Within PBEsol on HSE06 geometries, Si_Zr-V_O in monoclinic ZrO2 (P21/c) (charge -1, spin 1/2, on the O site with 3 Zr at a mean 2.09 Å, about C1 symmetry, nucleus: Zr with 6 O at 2.03 to 2.31 Å and 1 Si at 2.77 Å, 2.77 Å from the atom with the most spin) (remark: the isotropic part lacks core polarization) is found to have an axial hyperfine parameter b of ⁹¹Zr (defined by A∥ = a + 2b) of -9.50 MHz.